aqueous-phase scission of the silicon–germanium bond in SiH2(OH)-Ge(SiH3)3 (a molecular model for SiGe) by the HF2⁻ ion, 3 added explicit waters, c(etchant) = 1 mol/L, along the associative path | LC-ωPBE-D3(BJ)/SMD//B3LYP-D4 (remark: this method missed its lab check; no saddle was found, so a constrained structure stands in for it) | G_rel of the 1st TS (forming Si–F bond, 25 °C, zero at separated reactants): 43.1 kJ mol⁻¹
substitutional Ga on the Al site near the interface of Al2O3 on Al0.25Ga0.75N(0001), amorphous Al2O3 on Al0.25Ga0.75N(000-1) (N face), interface no. 2, 3.1 Å from the interface into the Al2O3, site with 4 O nearest neighbours | HSE06 (remark: one site in one model; shallow levels aren't counted) | stable charge state q for EF anywhere in the Al0.25Ga0.75N band gap: 0.00 e
reconstructed a-Al2O3 surface with OH, where Cl has displaced OH at 5.4 per square nanometre, recoil ejection of AlCl from the surface, kick along the outward normal to the group fragment of 1 Al and 1 Cl as a whole with ligands that it shared with its neighbours, which has 3 Al-O and 1 Cl-Al bonds to the surface and whose Al lies 3.80 Å below the highest atom, 1.11 nm² cell at 0 K, one trajectory after a recoil of 28.84 eV | r²SCAN molecular dynamics (remark: a learned potential made the glass) | potential energy change at 103.03 fs: 15.27 eV
amorphous phase of In-Ga-Zn-O with 2:1:3 cation stoichiometry, Zn atom (bonded to 4 O at 1.92 to 2.32 Å), pristine structure from quench run 6 | LAK on r²SCAN geometries (remark: such values missed their lab check; a learned potential made the glass) | ⁶⁷Zn NQCC (C_Q): 34.3 MHz
a-C:H with 36 at.% H (modeled as C96H54), reaction C=C + NH3 → C(NH2)-CH of one molecule with one C=C bond, typical 1.32 Å C=C double bond, with 3 C on the attacked C and 3 C on the other C at 116° and 126° to it | transition-state theory on r²SCAN+rVV10 (remark: not checked against measurements; the glass is a bond-switching model; no tunnelling or back reaction) | log10(A/s⁻¹) at 25 °C (ZPE term included in A): 12.7 | log10 of the rate constant in s⁻¹ from the pre-reaction complex at 400 °C: -14.9 | log₁₀ of the pseudo-first-order rate constant per bond in s⁻¹, in equilibrium with gas at 1 bar and 400 °C: -18.1 | log10(A/s⁻¹) at 400 °C (ZPE term included in A): 11.7 | log10 of the rate constant in s⁻¹ from the pre-reaction complex at 900 °C: -3.9 | log₁₀ of the pseudo-first-order rate constant per bond in s⁻¹, in equilibrium with gas at 1 bar and 900 °C: -8.1
3C-SiC in F-43m, cubic, point defect Ca_Si, -1 charge state with 1 unpaired e⁻ | PBEsol (partly with r²SCAN force constants) + T-matrix (remark: not checked against measurements; the defect's scattering is probably a little low; a charged defect's resonance can depend on the cell's size; leaves out scattering by the defect's spin or reorientation; from a small supercell, whose images affect the defect strongly; sensitive to a small gap between the defect's levels) | lowest resonance frequency in phonon scattering from the phase shifts, including broad resonances: 2.6 THz
Co(iPr-amd)2/SiH3Cl thermal ALD of CoSi2 on Co/Si-terminated CoSi2(110), doses: 10 Pa for 2 s then 100 Pa for 10 s, with 5 s purges, iPr-amd: N,N'-diisopropylacetamidinate | a mean-field microkinetic model on rev-vdW-DF2 (worse than guessing on published processes) (remark: this model missed its lab check; the precursor already loosens a ligand as it lands; the model has no sink for the precursor's carbon, so any that stays limits growth; saturation is unsure, as dense layers rebuild the surface; no growth of CoSi2, with solid C favoured; that may be false, as this functional puts deposition too far uphill; not yet steady) | net areal density of Co atoms added per cycle at 100 °C: 0.00 atoms/nm² | net areal density of Si atoms added per cycle at 100 °C: 0.00 atoms/nm²
cubic diamond (C), Mn on C's site, net spin 2 μB at charge +1 and 1 μB at charge 0 | HSE06 (remark: such energies were too low in their lab check) | vertical emission energy for radiative capture of an electron by the defect in charge state +1: 3.84 eV | vertical optical transition energy for electron ionization at q = 0: 3.95 eV | vertical optical emission energy, defect to valence band, charge 0 before capture: 1.34 eV | vertical photoionization energy for hole emission from charge state +1: 1.45 eV
WS2, S primary knock-on atom (PKA), 2H, bonded to 3 W, 150-atom periodic cell, 0 K, lattice optimised with r2SCAN+rVV10, four-index PKA direction [-1 0.04 0.96 0.42], 4° from the closest bond, path 0.2 Å from the W atom lying 2.4 Å ahead, ER = 17.2 eV (single run) | r2SCAN (remark: not checked against measurements) | excess potential energy ΔE_pot over the pristine lattice at the trajectory's highest-energy snapshot: 15.04 eV
amorphous In-Ga-Zn oxide (In:Ga:Zn = 1:3:2), O atom (bonded to 1 In, 2 Ga and 1 Zn; 2.54 Å from the defect) at interstitial H (charge -1; as H on metal; nearest metals Ga at 1.6 Å, Zn at 1.8 Å, Ga at 3.1 Å, In at 3.2 Å and Ga at 3.3 Å) | HSE06 on r²SCAN geometries (remark: such values missed their lab check; a learned potential made the glass; usually not the lowest form at this charge) | C_Q(¹⁷O): 1.52 MHz
wurtzite AlN in P63mc, Li on Al's site next to S on N's site, charge 0, spin 1/2, about Cs symmetry, nucleus: N with 4 Al at 1.89 to 1.90 Å, 2.87 Å from the atom with the most spin, mean of 2 alike | PBEsol on HSE06 geometries | a_iso(¹⁴N): 2.65 MHz | dipolar hyperfine coupling T of ¹⁴N (A∥ = A_iso + 2T): 3.02 MHz | CQ(¹⁴N): 0.28 MHz | ∫(ρ↑ − ρ↓) dV over the atom's Voronoi cell: 0.057 electrons
the reaction H2O* + I* → HI* + OH* on Al-terminated D023-ZrAl3(110) | optB88-vdW//rev-vdW-DF2 (remark: not checked against measurements) | energy of reaction with all species adsorbed separately: 0.46 eV